Relaxed structures from a DFT study of interstitial Pd in YAl3N4 (Cm)

They can include metastable forms and reference structures, such as a clean host or a free molecule. Learned potentials proposed many of the starting structures, and made any amorphous part.

A periodic cell (Al27N36PdY9, charge +2), relaxed in r2SCAN:
73
Lattice="0 -9.8123 0 9.1326 0 5.0285 -8.6343 -4.9061 5.0669" pbc="T T T"
Y -0.08 -6.562 0.053
Y -0.084 -3.228 0.058
N 0.411 -8.198 1.318
N 0.199 -4.896 1.348
N 0.416 -1.598 1.337
Pd -2.239 -9.938 1.927
Al 2.137 -8.166 1.957
Al 2.16 -1.627 1.964
Al 1.911 -4.901 2.074
Al -1.246 -4.902 2.489
Al -0.355 -8.13 2.93
Al -0.314 -1.685 2.964
N 4.656 -8.17 3.248
N 4.635 -1.634 3.221
N 4.744 -4.904 3.377
N -1.036 -6.508 3.498
N -1.02 -3.301 3.507
N -0.897 -9.804 3.601
N -4.629 -13.042 3.922
N -4.792 -9.805 3.889
N -4.629 -6.568 3.934
N 7.141 -6.573 3.934
N 1.267 -8.121 3.966
N 1.422 -4.904 4.001
N 1.274 -1.674 3.995
Al 6.226 -8.208 4.328
Al 6.213 -1.605 4.295
Al -5.491 -4.899 4.414
Al 6.321 -4.902 4.426
Al -5.576 -11.441 4.48
Al -5.578 -8.172 4.483
Al 0.501 -6.415 4.643
Al 0.514 -3.395 4.666
Al 0.645 -9.795 4.834
Y -2.739 -9.805 4.871
Y 3.267 -8.128 4.963
Y -2.668 -6.549 4.979
Y -2.667 -3.25 4.968
Y 3.287 -1.669 4.977
Y 3.339 -4.909 5.053
N 5.503 -11.308 6.171
N 2.871 -9.799 6.224
N 5.556 -8.328 6.233
N -2.546 -11.396 6.282
N -2.546 -8.22 6.285
N -2.489 -4.895 6.299
N 3.322 -6.551 6.394
N -5.666 -4.892 6.409
N 3.297 -3.269 6.388
N -5.735 -11.396 6.479
N -5.741 -8.219 6.478
N 6.041 -4.9 6.518
N 0.116 -6.534 6.556
N 0.114 -3.27 6.568
N 0.025 -9.807 6.651
Al -0.91 -11.444 7.148
Al 4.518 -9.793 7.062
Al -0.907 -8.172 7.144
Al 5.026 -6.563 7.123
Al -0.847 -4.901 7.128
Al 5.005 -3.25 7.108
Al -4.002 -11.403 7.411
Al -4.009 -8.219 7.406
Al -3.982 -4.895 7.367
Al 1.847 -13.066 7.536
Al 1.855 -6.554 7.531
Al 1.696 -9.807 7.609
N 1.919 -11.458 8.548
N 1.998 -4.907 8.487
N 1.915 -8.157 8.552
N -1.493 -8.139 8.994
N -1.464 -4.906 8.962
Y 0.495 -14.712 10.088

A periodic cell (Al27N36PdY9, charge +2, atomic moments summing to 1.7 μB), relaxed in r2SCAN with forces of up to 0.25 eV/Å left:
73
Lattice="0 -9.8123 0 9.1326 0 5.0285 -8.6343 -4.9061 5.0669" pbc="T T T"
Y -0.074 -6.571 0.048
Y -0.075 -3.233 0.049
N 0.395 -8.207 1.331
N 0.188 -4.903 1.348
N 0.405 -1.603 1.334
Pd -2.1 -9.853 1.698
Al 2.13 -8.17 1.971
Al 2.14 -1.636 1.978
Al 1.902 -4.903 2.074
Al -1.262 -4.903 2.486
Al -0.372 -8.119 2.947
Al -0.362 -1.688 2.951
N 4.643 -8.164 3.26
N 4.638 -1.643 3.251
N 4.744 -4.905 3.376
N -1.051 -6.502 3.514
N -1.042 -3.307 3.516
N -0.947 -9.808 3.555
N -4.761 -9.805 3.88
N -4.63 -6.564 3.93
N -4.628 -3.237 3.927
N 7.16 -9.811 3.965
N 1.249 -8.144 3.989
N 1.404 -4.906 3.997
N 1.258 -1.665 3.991
Al 6.216 -8.17 4.34
Al 6.213 -1.638 4.324
Al -5.484 -4.902 4.41
Al 6.317 -4.904 4.424
Al -5.564 -11.441 4.474
Al -5.567 -8.174 4.477
Al 0.491 -6.418 4.653
Al 0.499 -3.39 4.657
Al 0.613 -9.81 4.814
Y -2.742 -9.809 4.876
Y 3.255 -8.117 4.983
Y -2.683 -6.542 5
Y -8.56 -4.906 5.03
Y 3.322 -4.902 5.042
Y -2.68 -3.263 4.996
Y 3.267 -1.682 4.99
N 5.541 -11.378 6.212
N 2.949 -9.802 6.243
N 5.55 -8.236 6.226
N -2.549 -11.399 6.284
N -2.549 -8.221 6.284
N -2.491 -4.901 6.348
N 3.292 -6.534 6.382
N -5.678 -4.9 6.42
N 3.286 -3.273 6.38
N -5.747 -11.402 6.479
N -5.745 -8.218 6.48
N 6.032 -4.9 6.512
N 0.039 -9.809 6.638
N 0.107 -6.531 6.572
N 0.107 -3.275 6.574
Al -0.908 -11.444 7.144
Al 4.612 -9.795 7.056
Al -0.907 -8.174 7.142
Al 5.004 -6.548 7.106
Al 4.998 -3.255 7.102
Al -0.844 -4.901 7.152
Al -4.009 -11.399 7.414
Al -4.009 -8.224 7.413
Al -3.994 -4.9 7.398
Al 1.854 -6.554 7.526
Al 1.852 -3.253 7.526
Al 1.733 -9.809 7.594
N 1.928 -11.457 8.545
N 1.926 -8.161 8.546
N 2.019 -4.904 8.467
N -1.483 -11.469 8.992
N -1.484 -8.15 8.988

A periodic cell (Al27N36PdY9, charge +4), relaxed in r2SCAN with forces of up to 0.23 eV/Å left:
73
Lattice="0 -9.8123 0 9.1326 0 5.0285 -8.6343 -4.9061 5.0669" pbc="T T T"
Y 0.13 -3.281 0.095
N -0.191 -8.187 1.205
N 0.217 -5.031 1.315
N 0.213 -1.533 1.321
Al 1.483 -8.188 1.998
Al 1.901 -4.96 2.076
Al 1.899 -1.594 2.075
Al -1.292 -4.995 2.402
Al -1.297 -1.57 2.403
Al -1.451 -8.189 2.527
Al 5.385 -6.473 2.97
N -1.041 -3.285 3.186
N -1.309 -9.857 3.502
N 4.8 -8.188 3.489
N -1.304 -6.525 3.496
N 4.81 -4.845 3.528
N 4.812 -1.716 3.525
N -4.72 -9.828 3.927
N 1.127 -8.189 3.855
N -4.716 -6.539 3.923
N 7.074 -6.535 3.896
N 1.34 -4.963 3.919
N 1.342 -1.601 3.92
N -4.631 -13.087 4.142
Al -5.644 -11.433 4.349
Al 0.53 -3.283 4.282
Al -5.566 -8.183 4.416
Al -5.638 -4.935 4.351
Al 0.337 -9.832 4.453
Al 0.338 -6.547 4.452
Al 6.383 -4.775 4.608
Al 6.383 -1.785 4.606
Al 6.419 -8.191 4.727
Y -2.36 -3.281 4.835
Y 3.091 -8.189 4.896
Y -2.845 -9.838 5.096
Y -2.835 -6.531 5.088
Y 3.236 -4.899 5.07
Y 3.238 -1.666 5.07
N -6.109 -14.567 6.294
N -6.116 -11.612 6.296
N 3.327 -9.773 6.302
N 3.33 -6.603 6.301
Pd -4.472 -13.082 6.409
N -2.61 -11.594 6.363
N -2.571 -8.185 6.417
N -2.585 -4.788 6.362
N 0.098 -3.282 6.353
N 0.064 -9.826 6.466
N -5.798 -8.184 6.521
N 0.071 -6.558 6.466
N 6.054 -4.924 6.531
N 3.448 -3.283 6.484
N 6.053 -1.637 6.532
N 5.962 -8.189 6.576
Al -0.757 -11.474 7.028
Al -0.75 -4.911 7.026
Al 4.997 -9.802 7.12
Al -0.857 -8.189 7.144
Al 5 -6.571 7.117
Al 5.156 -3.281 7.106
Al 1.841 -9.79 7.418
Al 1.846 -6.585 7.418
Al 1.849 -3.281 7.4
Al -4.037 -8.187 7.533
Al -3.245 -4.993 8.03
N 1.909 -11.462 8.332
N 1.914 -4.912 8.331
N 1.944 -8.188 8.439
N -1.556 -4.936 8.962
N -1.294 -8.187 9.072
Y 0.461 -11.44 9.972
Y 0.465 -4.937 9.974

A periodic cell (Al27N36PdY9), relaxed in r2SCAN with forces of up to 0.17 eV/Å left:
73
Lattice="0 -9.8123 0 9.1326 0 5.0285 -8.6343 -4.9061 5.0669" pbc="T T T"
Y 0.095 -6.564 0.059
N -0.049 -8.297 1.316
N -0.066 -4.838 1.315
N 0.103 -1.663 1.422
Al 1.686 -4.896 2.007
Al 1.609 -8.353 2.102
Al 1.816 -1.689 2.131
Pd 3.633 -7.126 2.155
Al -1.423 -8.224 2.515
Al -1.418 -4.902 2.525
Al -1.392 -1.67 2.51
N 4.716 -1.612 3.444
N -1.318 -9.85 3.523
N 4.93 -8.183 3.508
N -1.248 -6.569 3.45
N -1.312 -3.291 3.54
N 4.986 -4.777 3.559
N -4.693 -9.848 3.91
N 1.229 -4.939 3.89
N -4.724 -3.262 3.928
N 1.169 -8.239 3.955
N -4.647 -6.557 3.955
N 7.209 -6.515 4.035
N 1.24 -1.669 3.995
Al -5.677 -11.443 4.286
Al 0.323 -9.848 4.511
Al -5.522 -8.197 4.452
Al 0.355 -6.568 4.46
Al -5.546 -4.928 4.463
Al 0.349 -3.32 4.482
Al 6.333 -1.62 4.483
Al 6.438 -8.261 4.649
Al 6.473 -4.739 4.708
Y 3.194 -8.187 4.912
Y 3.241 -4.969 4.868
Y 3.188 -1.67 5.05
Y -2.815 -9.854 5.133
Y -8.553 -8.133 5.052
Y -2.723 -6.527 5.055
Y -2.824 -12.993 5.152
N -6.423 -11.326 6.03
N 3.382 -9.788 6.306
N 3.347 -6.566 6.289
N 3.368 -3.377 6.296
N -2.161 -11.408 6.429
N -2.548 -8.168 6.398
N -2.565 -4.88 6.393
N 0.191 -9.733 6.493
N 0.097 -6.54 6.495
N -5.888 -4.982 6.526
N 0.184 -3.369 6.479
N 5.996 -1.658 6.503
N -5.837 -8.215 6.551
N 6.002 -8.197 6.56
N 6.004 -4.907 6.592
Al -0.456 -11.455 7.119
Al 5.045 -9.825 7.11
Al -0.835 -8.163 7.138
Al 5.019 -6.556 7.118
Al -0.853 -4.909 7.129
Al 5.022 -3.302 7.128
Al 1.904 -9.754 7.41
Al 1.886 -6.555 7.429
Al 1.897 -3.375 7.406
Al -3.994 -8.158 7.546
Al -4.018 -4.898 7.525
Al -2.967 -11.321 8.03
N 1.824 -11.47 8.238
N 2.035 -8.171 8.436
N 2.009 -4.951 8.45
N -1.331 -8.087 9.041
N -1.392 -4.928 9.026
Y 0.523 -5.01 10.068

A periodic cell (Al27N36PdY9, charge -4), relaxed in r2SCAN with forces of up to 0.22 eV/Å left:
73
Lattice="0 -9.8123 0 9.1326 0 5.0285 -8.6343 -4.9061 5.0669" pbc="T T T"
Y 0.279 -6.652 0.194
N -0.055 -4.896 1.38
N -0.014 -1.847 1.404
N 0.072 -8.38 1.484
Al 1.787 -1.875 2.038
Pd 3.534 -7.175 2.073
Al 1.741 -4.77 2.113
Al 1.769 -8.843 2.318
Al -1.417 -8.255 2.59
Al -1.434 -4.926 2.582
Al -1.415 -1.707 2.587
N 2.909 -3.301 2.68
Al 4.804 -3.228 2.729
Al 4.738 -9.71 2.768
N -1.389 -6.594 3.531
N -1.477 -9.87 3.614
N 5.07 -8.055 3.637
N -1.416 -3.34 3.615
N 5.007 -1.58 3.574
N -4.699 -9.804 3.669
N -4.641 -6.481 3.716
N 5.149 -4.821 3.658
N -4.763 -3.232 3.843
N 0.977 -11.456 3.998
N 1.068 -5.003 3.972
N 1.025 -8.276 4.092
Al -5.584 -8.12 4.146
Al -5.65 -11.346 4.153
Al -5.625 -4.956 4.258
Al 0.243 -6.604 4.509
Al 0.252 -3.333 4.524
Al 0.166 -9.864 4.598
Al 6.52 -1.612 4.594
Al 6.585 -8.224 4.68
Y 3.208 -4.85 4.697
Al 6.629 -4.759 4.74
Y 3.097 -1.646 4.7
Y 3.151 -8.167 4.822
Y -8.397 -8.271 4.985
Y -2.92 -6.518 5.134
Y -8.415 -5.074 5.129
Y -2.938 -13.007 5.212
Y -3.063 -9.83 5.207
N -6.194 -10.939 5.909
N -6.223 -5.259 6.042
N 3.384 -9.839 6.141
N 3.364 -6.463 6.144
N 3.355 -3.262 6.17
N -2.212 -11.391 6.441
N -2.547 -8.17 6.445
N 0.133 -9.768 6.529
N 6.073 -8.18 6.516
N 0.024 -6.517 6.483
N -2.595 -4.86 6.478
N 0.133 -3.329 6.49
N 6.064 -1.654 6.516
N 6.057 -4.865 6.561
Al 5.058 -9.835 6.953
Al 5.041 -6.5 6.965
Al 5.005 -3.252 7.037
Al -0.81 -8.16 7.148
Al -0.498 -11.444 7.173
Al 1.856 -6.489 7.243
Al -0.841 -4.895 7.174
Al 1.91 -9.773 7.262
Al 1.891 -3.305 7.303
Al -2.936 -11.335 8.089
N 1.969 -8.126 8.125
N 1.826 -11.435 8.223
N 1.935 -4.902 8.259
N -1.22 -8.096 9.046
N -1.255 -11.416 9.098
N -1.25 -4.887 9.08

A periodic cell (Al27N36PdY9, charge -4, atomic moments summing to 1.2 μB), relaxed in r2SCAN with forces of up to 0.21 eV/Å left:
73
Lattice="0 -9.8123 0 9.1326 0 5.0285 -8.6343 -4.9061 5.0669" pbc="T T T"
Y 0.239 -6.585 0.152
N -0.029 -8.304 1.421
N -0.096 -4.836 1.366
N -0.028 -1.793 1.4
Pd 3.576 -7.133 2.057
Al 1.689 -4.754 2.124
Al 1.758 -1.829 2.079
Al 1.638 -8.611 2.254
Al -1.472 -8.238 2.572
Al -1.451 -4.908 2.586
Al -1.429 -1.697 2.584
N 2.894 -3.295 2.675
Al 4.793 -3.257 2.714
Al 4.979 -9.767 2.819
N -1.39 -6.59 3.52
N -1.468 -9.854 3.586
N 5.063 -8.052 3.56
N 5.144 -4.852 3.634
N -1.418 -3.317 3.611
N 5.016 -1.623 3.588
N -4.731 -9.783 3.688
N -4.654 -6.488 3.755
N -4.799 -3.293 3.821
N 0.998 -11.449 3.994
N 1.044 -4.998 3.964
N 1.026 -8.284 4.051
Al -5.605 -8.121 4.167
Al -5.591 -11.373 4.261
Al -5.632 -4.961 4.32
Al 0.24 -6.605 4.498
Al 0.248 -3.324 4.532
Al 0.171 -9.869 4.589
Al 6.523 -1.647 4.62
Al 6.567 -8.201 4.675
Y 3.195 -4.887 4.666
Al 6.611 -4.776 4.739
Y 3.112 -1.679 4.721
Y 3.166 -8.178 4.795
Y -8.401 -8.22 4.987
Y -2.898 -6.537 5.13
Y -8.458 -5.036 5.124
Y -2.961 -12.988 5.21
Y -3.049 -9.878 5.191
N -6.31 -10.98 5.976
N 3.391 -9.851 6.124
N 3.346 -6.491 6.136
N -6.241 -5.128 6.179
N 3.366 -3.308 6.154
N -2.06 -11.41 6.413
N -2.554 -8.19 6.443
N -2.528 -4.877 6.449
N 0.189 -9.756 6.521
N 6.024 -8.179 6.506
N 0.038 -6.543 6.473
N 0.21 -3.361 6.498
N 6.046 -1.665 6.529
N 6.04 -4.883 6.565
Al 5.036 -9.841 6.972
Al 5.011 -6.502 6.984
Al 4.994 -3.285 7.045
Al -0.81 -8.187 7.143
Al -0.787 -4.901 7.148
Al -0.396 -11.458 7.17
Al 1.95 -9.783 7.28
Al 1.855 -6.515 7.25
Al 1.948 -3.337 7.336
Al -2.876 -11.329 8.011
N 1.967 -8.139 8.137
N 1.851 -11.454 8.232
N 1.931 -4.947 8.301
N -1.229 -8.116 9.046
N -1.268 -11.424 9.1
N -1.298 -4.893 9.067

A periodic cell (Al27N36PdY9, charge -3, atomic moments summing to 0.5 μB), relaxed in r2SCAN with forces of up to 0.22 eV/Å left:
73
Lattice="0 -9.8123 0 9.1326 0 5.0285 -8.6343 -4.9061 5.0669" pbc="T T T"
Y 0.248 -6.608 0.152
N -0.014 -8.331 1.423
N -0.051 -4.87 1.367
N -0.014 -1.813 1.401
Pd 3.563 -7.22 2.101
Al 1.741 -4.767 2.101
Al 1.771 -1.852 2.071
Al 1.637 -8.681 2.258
Al -1.463 -8.242 2.566
Al -1.422 -4.918 2.576
Al -1.42 -1.699 2.574
N 2.907 -3.301 2.665
Al 4.793 -3.242 2.717
Al 4.922 -9.75 2.781
N -1.374 -6.596 3.516
N -1.456 -9.856 3.591
N 5.052 -8.075 3.605
N -1.396 -3.325 3.602
N 5.004 -1.595 3.577
N -4.702 -9.8 3.706
N 5.137 -4.829 3.657
N -4.656 -6.484 3.763
N -4.763 -13.048 3.862
N 1.014 -11.447 3.988
N 1.058 -8.281 4.046
N 1.072 -5.003 3.956
Al -5.651 -11.353 4.18
Al -5.614 -8.128 4.16
Al -5.625 -4.942 4.322
Al 0.256 -6.601 4.492
Al 0.269 -3.328 4.511
Al 0.185 -9.868 4.575
Al 6.517 -1.631 4.607
Al 6.573 -8.221 4.684
Y 3.202 -4.873 4.696
Al 6.611 -4.759 4.746
Y 3.118 -1.67 4.731
Y 3.172 -8.175 4.84
Y -8.404 -8.241 4.985
Y -2.888 -6.524 5.117
Y -8.451 -5.06 5.116
Y -2.917 -13.015 5.188
Y -3.02 -9.838 5.188
N -6.205 -11.012 5.958
N 3.378 -9.852 6.151
N 3.36 -6.479 6.15
N -6.22 -5.153 6.177
N 3.358 -3.286 6.181
N -2.223 -11.408 6.434
N -2.557 -8.173 6.437
N -2.534 -4.869 6.445
N 0.127 -9.774 6.505
N 6.03 -8.18 6.515
N 0.042 -6.533 6.468
N 0.157 -3.333 6.484
N 6.052 -1.657 6.523
N 6.053 -4.871 6.577
Al 5.042 -9.842 6.975
Al 5.026 -6.495 6.993
Al -0.814 -8.167 7.144
Al 5.004 -3.264 7.052
Al -0.503 -11.455 7.151
Al -0.796 -4.903 7.153
Al 1.897 -9.785 7.262
Al 1.859 -6.5 7.252
Al 1.904 -3.314 7.322
Al -2.935 -11.331 8.084
N 1.957 -8.141 8.119
N 1.836 -11.439 8.226
N 1.942 -4.918 8.294
N -1.235 -8.103 9.041
N -1.278 -11.425 9.089
N -1.28 -4.893 9.064

A periodic cell (Al27N36PdY9, charge -1, atomic moments summing to 0.6 μB), relaxed in r2SCAN with forces of up to 0.17 eV/Å left:
73
Lattice="0 -9.8123 0 9.1326 0 5.0285 -8.6343 -4.9061 5.0669" pbc="T T T"
N 0.204 -4.967 1.369
N 0.203 -1.583 1.37
N 0.073 -8.182 1.458
N 2.821 -3.274 1.688
Al 1.814 -4.924 2.299
Al 1.813 -1.624 2.297
N 2.788 -9.78 2.38
N 2.787 -6.583 2.38
Al -1.388 -8.18 2.549
Al 1.604 -8.184 2.496
Al -1.321 -4.934 2.457
Al -1.322 -1.612 2.458
Al 4.699 -9.785 2.638
Al 4.701 -6.577 2.636
N -1.247 -3.274 3.4
N -1.314 -9.846 3.519
N -1.311 -6.512 3.516
N 4.92 -4.885 3.488
N 4.92 -1.666 3.488
N 4.992 -8.18 3.593
N -4.434 -3.267 3.571
Al -5.463 -11.507 3.844
N -4.645 -9.805 3.789
N -4.644 -6.54 3.792
Al -5.464 -4.841 3.845
N 1.146 -11.476 4.106
N 1.15 -4.883 4.108
Al -5.505 -8.175 4.207
N 1.019 -8.18 4.247
Al 6.502 -4.924 4.474
Al 0.298 -3.274 4.53
Al 6.501 -1.621 4.474
Al 0.26 -9.85 4.611
Al 6.544 -8.179 4.566
Al 0.262 -6.51 4.609
Y 3.191 -8.18 4.821
Y 3.232 -4.964 4.885
Y 3.228 -1.582 4.881
Y -2.719 -13.088 5.068
Y -8.337 -11.513 5.072
Y -2.838 -9.852 5.108
Y -8.504 -8.18 5.121
Y -2.832 -6.515 5.107
Y -8.336 -4.852 5.071
Pd -5.535 -13.07 5.735
N 3.409 -3.272 6.181
N 3.382 -9.769 6.259
N 3.384 -6.592 6.26
N -2.558 -8.184 6.382
N 6.111 -4.944 6.412
N 6.111 -1.598 6.412
N -2.555 -11.471 6.457
N 6.101 -8.178 6.512
N -2.559 -4.895 6.456
N 0.016 -3.274 6.485
N 0.037 -9.818 6.558
N 0.036 -6.54 6.556
Al 5.197 -3.27 6.82
Al 5.114 -9.773 6.973
Al 5.115 -6.581 6.974
Al -0.84 -11.455 7.191
Al -0.865 -8.179 7.158
Al -0.842 -4.903 7.191
Al 1.818 -3.271 7.211
Al 1.834 -9.78 7.321
Al 1.835 -6.576 7.32
Al -3.958 -8.181 7.588
N 1.968 -11.455 8.16
N 1.968 -4.9 8.157
N 1.979 -8.177 8.379
N -1.27 -8.179 9.042
N -1.2 -11.454 9.082
N -1.199 -4.904 9.082

A periodic cell (Al27N36PdY9, charge +1, atomic moments summing to 0.8 μB), relaxed in r2SCAN with forces of up to 0.22 eV/Å left:
73
Lattice="0 -9.8123 0 9.1326 0 5.0285 -8.6343 -4.9061 5.0669" pbc="T T T"
Y -0.069 -9.825 0.056
Y -0.076 -3.218 0.064
N 0.402 -8.191 1.326
N 0.198 -4.902 1.335
N 0.492 -1.62 1.356
Pd -2.195 -10.418 2.038
Al 2.125 -8.156 1.978
Al 2.223 -1.628 1.997
Al 1.913 -4.902 2.064
Al -1.24 -4.913 2.488
Al -0.386 -8.152 2.93
Al -0.267 -1.707 2.982
N 4.606 -1.627 3.191
N 4.655 -8.143 3.263
N 4.763 -4.896 3.363
N -1.054 -6.519 3.498
N -0.973 -3.336 3.528
N -0.86 -9.804 3.617
N -4.768 -9.783 3.869
N -4.654 -6.542 3.931
N -4.654 -3.229 3.9
N 1.282 -8.121 3.967
N 1.417 -4.921 3.988
N 1.314 -1.686 4.019
Al 6.19 -1.615 4.285
Al 6.219 -8.181 4.368
Al -5.529 -4.884 4.432
Al 6.332 -4.892 4.417
Al -5.565 -11.422 4.459
Al -5.575 -8.162 4.474
Al 0.496 -6.431 4.633
Al 0.545 -3.398 4.691
Al 0.654 -9.803 4.815
Y -2.718 -9.782 4.863
Y -2.676 -3.227 4.927
Y 3.27 -8.095 4.989
Y -2.694 -6.528 4.979
Y 3.328 -4.91 5.022
Y 3.315 -1.674 5.022
Y 9.07 -6.567 5.064
N 5.446 -1.605 6.102
N 2.944 -9.773 6.241
N 5.547 -8.212 6.225
N -2.546 -11.389 6.263
N -2.534 -8.199 6.276
N -2.504 -4.858 6.282
N 3.26 -6.504 6.402
N -5.659 -4.868 6.422
N 3.209 -3.314 6.375
N -5.737 -11.393 6.468
N -5.722 -8.232 6.468
N 6.024 -4.89 6.507
N 0.048 -9.799 6.642
N 0.097 -6.515 6.555
N 0.096 -3.266 6.582
Al 4.637 -9.735 7.029
Al -0.909 -11.435 7.138
Al -0.894 -8.161 7.134
Al 4.989 -6.545 7.103
Al -0.873 -4.883 7.137
Al 4.941 -3.263 7.067
Al -3.997 -11.395 7.401
Al -3.999 -8.222 7.394
Al -3.979 -4.861 7.375
Al 1.824 -6.52 7.548
Al 1.814 -13.077 7.554
Al 1.735 -9.792 7.595
N 1.931 -11.442 8.534
N 1.936 -4.892 8.549
N 1.911 -8.147 8.55
N -1.479 -11.464 8.99
N -1.482 -8.129 8.977
N -1.505 -4.899 8.959

A periodic cell (Al27N36PdY9, charge +3, atomic moments summing to 0.9 μB), relaxed in r2SCAN with forces of up to 0.34 eV/Å left:
73
Lattice="0 -9.8123 0 9.1326 0 5.0285 -8.6343 -4.9061 5.0669" pbc="T T T"
N -0.237 -8.183 1.207
N 0.159 -4.987 1.312
N 0.166 -1.562 1.322
Al 1.443 -8.179 1.998
Al 1.852 -4.952 2.062
Al 1.86 -1.595 2.066
Al -1.322 -4.971 2.421
Al -1.325 -1.589 2.422
Al -1.468 -8.187 2.55
Al 5.433 -6.51 2.998
N -1.08 -3.281 3.262
N -1.313 -9.856 3.509
N -1.308 -6.519 3.505
N 4.838 -4.862 3.512
N 4.845 -1.701 3.503
N 4.903 -8.197 3.621
N -4.713 -9.835 3.939
N 1.127 -8.187 3.854
N -4.714 -6.531 3.937
N 1.316 -4.957 3.91
N 1.321 -1.601 3.913
N -4.637 -3.276 3.982
Al -5.632 -11.456 4.329
Al -5.628 -4.91 4.329
Al 0.489 -3.28 4.327
Al -5.554 -8.185 4.423
Al 0.333 -9.831 4.453
Al 0.335 -6.545 4.452
Al 6.4 -4.783 4.612
Al 6.403 -1.776 4.607
Al 6.47 -8.194 4.783
Y -2.497 -3.292 4.839
Y 3.113 -8.191 4.893
Y 3.233 -4.924 5.016
Y 3.242 -1.64 5.013
Y -2.835 -9.861 5.111
Y -8.515 -8.18 5.124
Y -2.827 -6.532 5.106
N -6.178 -14.566 6.27
N -6.196 -11.59 6.264
N 3.338 -9.776 6.298
N 3.344 -6.604 6.294
N -2.574 -11.6 6.386
N -2.558 -8.197 6.408
N -2.522 -4.81 6.376
N 0.132 -3.283 6.372
N 3.412 -3.281 6.366
Pd -4.589 -13.068 6.498
N 0.079 -9.824 6.463
N -5.806 -8.183 6.525
N 0.096 -6.567 6.462
N 6.036 -4.915 6.529
N 6.036 -1.643 6.526
N 5.964 -8.188 6.623
Al -0.735 -11.484 7.029
Al -0.717 -4.91 7.024
Al 5.001 -9.807 7.127
Al -0.846 -8.191 7.135
Al 5.004 -6.564 7.126
Al 5.089 -3.278 7.102
Al 1.856 -9.796 7.406
Al 1.865 -6.586 7.406
Al 1.868 -3.279 7.365
Al -4.016 -8.188 7.535
Al -3.187 -4.962 8.043
N 1.924 -11.466 8.309
N 1.927 -4.91 8.306
N 1.968 -8.191 8.43
N -1.507 -11.431 8.981
N -1.496 -4.948 8.983
N -1.298 -8.189 9.057
Y 0.507 -11.432 9.986
Y 0.513 -4.935 9.988

A periodic cell (Al27N36PdY9, charge -2), relaxed in r2SCAN with forces of up to 0.12 eV/Å left:
73
Lattice="0 -9.8123 0 9.1326 0 5.0285 -8.6343 -4.9061 5.0669" pbc="T T T"
N 0.197 -4.962 1.368
N 0.194 -1.614 1.366
N 0.01 -8.196 1.477
N 2.754 -3.286 2.329
Al 1.721 -4.923 2.429
Al 1.718 -1.651 2.427
Al -1.343 -4.93 2.465
Al -1.345 -1.637 2.466
N 2.741 -9.817 2.565
Al -1.466 -8.191 2.554
Al 1.518 -8.197 2.556
N 2.745 -6.567 2.562
Al 4.676 -9.801 2.664
Al 4.681 -6.585 2.663
Al 4.651 -3.286 2.653
Al -5.467 -8.173 3.371
N -4.429 -3.268 3.407
N -1.305 -3.285 3.417
N -1.425 -9.854 3.525
N -1.422 -6.526 3.521
N 4.975 -4.927 3.535
N 4.976 -1.645 3.534
N 4.99 -8.192 3.596
N -4.682 -9.834 3.656
N -4.672 -6.516 3.662
Al -5.505 -11.59 3.828
Al -5.505 -4.764 3.83
N 0.996 -11.453 4.191
N 1.001 -4.929 4.193
N 0.919 -8.19 4.297
Al 6.551 -4.945 4.477
Al 6.551 -1.621 4.476
Al 0.135 -9.851 4.64
Al 6.547 -8.19 4.553
Al 0.137 -6.53 4.638
Al 0.206 -3.286 4.577
Y 3.149 -8.188 4.782
Y 3.176 -4.978 4.803
Y 3.169 -1.592 4.793
Y -2.857 -13.098 5.019
Y -8.31 -11.533 5.077
Y -2.981 -9.849 5.107
Y -8.397 -8.195 5.077
Y -2.972 -6.54 5.109
Y -8.305 -4.854 5.076
Pd -5.657 -13.083 5.825
N 3.36 -3.282 6.086
N 3.356 -9.781 6.226
N 3.361 -6.607 6.24
N -2.63 -11.488 6.426
N -2.654 -8.197 6.413
N -2.634 -4.9 6.426
N 6.146 -4.936 6.364
N 6.146 -1.622 6.363
N 6.055 -8.187 6.484
N -0.059 -3.283 6.499
N -0.074 -9.835 6.559
N -0.079 -6.544 6.556
Al 5.176 -3.277 6.705
Al 5.137 -9.872 6.874
Al 5.143 -6.495 6.879
Al -0.912 -11.482 7.179
Al 1.734 -9.845 7.228
Al -0.934 -8.19 7.166
Al 1.729 -6.526 7.228
Al -0.915 -4.896 7.179
Al 1.77 -3.28 7.155
N 1.922 -11.472 8.11
N 1.923 -4.896 8.105
N 1.876 -8.184 8.191
N -1.183 -11.481 9.078
N -1.216 -8.189 9.064
N -1.18 -4.896 9.078
